Crystal & Symmetry & Theory & Electron band mass [m_e] \\
\hline
Ag2CuO6ScY2 & C2 & PBEsol & 0.66 \\